{"compound": "gas-phase dissociative electron attachment e⁻ + CF3CH=CF2 → CF2=CH⁻ + CF3", "system": "parent molecule: 1,1,3,3,3-pentafluoropropene", "method": "CCSD(T)//ωB97X-D3(BJ)", "remark": "not checked against measurements", "thermodynamic threshold energy at 0 K [eV]": 2.85}
{"compound": "interstitial H atom in the vicinity of the a-Al2O3/a-InGa3Zn2O8 interface", "system": "2.6 Å into the amorphous Al2O3 from interface 1, bonded to 1 O at charge +1, bonded to 1 Al at charge -1, Fermi level at the VBM of amorphous InGa3Zn2O8, against H2 molecules", "method": "HISS", "remark": "one site in one model; not checked against measurements", "E_f (q = +1) [eV]": -3.85, "E_f (q = 0) [eV]": 2.53, "E_f (q = -1) [eV]": 5.38}
{"compound": "substitutional F on the O site in amorphous In-Ga-O (In:Ga = 1:2)", "system": "at an O site originally bonded to Ga at 1.85 Å, In at 2.12 Å, In at 2.19 Å, Ga at 2.21 Å, Fermi level at the conduction band minimum, against ½F2 and ½O2", "method": "HISS", "remark": "a learned potential made the glass; not checked against measurements; one site in one model", "E_f (q = +1) [eV]": 0.17}
{"compound": "O vacancy with added H near the amorphous HfO2/amorphous InGaZnO4 interface", "system": "1.0 Å into the amorphous InGaZnO4 from interface 1", "method": "hybrid DFT (HSE06)", "remark": "one site in one model; shallow levels aren't counted; the passivant doesn't stay bonded at the defect; includes a wider rearrangement of the stack", "only stable charge state within the gap of amorphous InGaZnO4 [e]": 3}
{"compound": "amorphous SiO2 with 2.1 OSiMe3/nm² and 2.1 OH/nm²", "system": "band of the symmetric C-H stretch of CH3 bonded to Si (9 modes per cell), 1.5 nm² cell", "method": "DFT-PBEsol", "remark": "one small patch, and a learned potential made the glass", "average interatomic distance in the bonds that stretch [Å]": 1.104}
{"compound": "gaseous [LaEt3]2", "method": "PBE0-D3(BJ)", "μ [D]": 0.14, "HOMO eigenvalue [eV]": -5.06, "computed energy difference between the LUMO and the HOMO [eV]": 4.66, "zero-point vibrational energy [kJ mol⁻¹]": 988.8, "standard molar entropy S°_m(298 K) [J/(mol K)]": 741, "harmonic wavenumber of the strongest infrared band [1/cm]": 3054}
{"compound": "Mn_3 adsorbed on NH-for-N substituted TiN(111) (the next N layer fully replaced by NH)", "system": "lowest heaped or upright form", "method": "r²SCAN+rVV10", "remark": "its magnetic state differs between methods; an idealized termination", "minimum Mn-Mn interatomic distance in the cluster [Å]": 2.59, "d_min(N_surf) [Å]": 2.06, "Q_Bader of the cluster [e]": 1.67, "sum of the Hirshfeld spin moments of the cluster atoms [μB]": 4.5, "adhesion energy of the cluster to the support, without cluster relaxation energy (positive = attractive) [eV]": 4.70}
{"compound": "NO adsorbed on the bare (111) facet of Ni", "system": "coverage 1.20 per nm², intact", "method": "r²SCAN+rVV10", "d_min(N_ads-Ni_surf) [Å]": 1.85, "largest change in nitrogen-oxygen bond length on adsorption [Å]": 0.058}
{"compound": "gas-phase reaction AlBr3(OH2) → AlBr3 + H2O", "method": "a collision-limit estimate on PBE0-D3(BJ)", "remark": "not checked against measurements", "upper limit of log10 k∞ (k∞ in s⁻¹) at 200 °C": 5.2, "upper limit of log10 k∞ (k∞ in s⁻¹) at 300 °C": 7.1, "upper limit of log10 k∞ (k∞ in s⁻¹) at 400 °C": 8.5}
{"compound": "the aqueous cleavage of the Si-O bond of Si(OH)2F-OSi(OH)3 (a cluster model of SiO2) by H2SO4", "system": "3 further explicit waters, etchant at 1 mol/L, its parts already together, associative path", "method": "ωB97M-V/C-PCM//B3LYP-D4", "remark": "this method missed its lab check", "free energy of the pre-reaction complex with respect to the isolated reactants at 25 °C [kJ mol⁻¹]": 1.1, "Gibbs free energy of the first intermediate (adduct) relative to the separated reactants at 25 °C [kJ mol⁻¹]": 53.1, "Gibbs free energy of the second transition state (H transfer) relative to the separated reactants at 25 °C [kJ mol⁻¹]": 71.7, "free energy of intermediate 2 (an adduct) with respect to the isolated reactants at 25 °C [kJ mol⁻¹]": 63.0, "free energy of the third transition state (Si-O bond breaking) with respect to the isolated reactants at 25 °C [kJ mol⁻¹]": 62.4, "G(product complex) − G(separated reactants) at 25 °C [kJ mol⁻¹]": 36.0}
{"compound": "reaction CO* → C* + O* on Al/Ni-terminated NiAl(110) precovered with 8.5 CO per nm²", "system": "0.94 nm² cell", "method": "rev-vdW-DF2", "remark": "this method missed its lab check on clean surfaces' barriers; the surface itself rearranges; the barrier may be too high, as the path starts above the reactants' lowest state; the saddle has no imaginary mode on a rigid slab; the saddle is mainly another motion than the bond's breaking", "ETS − E(separately adsorbed products) [eV]": 1.87}
{"compound": "unmodified anatase TiO2(101)", "system": "etch step *OH + *OH → *O + H2O(g) (H2O forming from OH and a neighbouring OH; once the site has reacted with 2 HF), 1.16 nm² cell", "method": "ωB97M-V//r²SCAN+rVV10", "remark": "not checked against measurements; other bonds change too; the initial surface may have a lower form", "reaction energy (to separated products), optimal site found [eV]": 1.01}
{"compound": "low-density amorphous InGaZnO4 (mass density 5.53 g/cm³) containing an F_i defect", "system": "at a site where it rests at charge -1 as a fluoride ion, with F bonded to Ga at 2.04 Å, In at 2.31 Å, Fermi level at the conduction band minimum, against ½F2", "method": "hybrid DFT (HSE06)", "remark": "a learned potential made the glass; not checked against measurements; one site in one model", "E_f (q = -1) [eV]": -3.03}
{"compound": "polar orthorhombic (Pca21) ZrO2 with Gd on 6.25% of the cation sites and compensating vacancies on 1.56% of the O sites", "system": "(111) film at -1% biaxial strain, one quasi-random Zr30Gd2O63 cell, single domain, axis 1 the long one and 3 along the polarization as counted from fluorite", "method": "r²SCAN+rVV10", "remark": "not checked against measurements; functionals disagree widely", "e33 [C m⁻²]": -1.35}
{"compound": "α-Al2O3", "system": "substitutional Ir on the Al site, in its lowest form at each charge", "method": "DD-r²SCAN", "remark": "the supercell may bias an open shell's anisotropy; not checked against measurements", "formation energy shift per percent of tensile biaxial (001) strain, q = +2, at EF = EV [meV/%]": -38, "strain sensitivity of the defect formation energy under [100] uniaxial tensile stress, signed minimum over orientations (q = +2, Fermi level at VBM) [meV/%]": -29, "max. dE_f/dε over orientations (uniaxial stress ∥ [100], tensile ε > 0, q = +2, EF = E_VBM) [meV/%]": 11}
{"compound": "amorphous In-Ga oxide (In:Ga = 2:1)", "system": "O atom (bonded to 3 In; 3.15 Å from the defect) at an O vacancy (charge 0; the missing O was bonded to 2 In and 1 Ga; nearest metals In at 1.7 Å, In at 1.7 Å, Ga at 2.6 Å, Ga at 3.1 Å and Ga at 3.3 Å)", "method": "DFT (r2SCAN)", "remark": "not checked against measurements; a learned potential made the glass; it may ionize in a larger cell; with the core hole its sign may differ", "initial-state O 1s core-level shift (CLS) from the mean O binding energy in the defect-free film [eV]": -0.66, "ΔEB(O 1s, initial state) with respect to the same site in the defect-free cell [eV]": -0.06}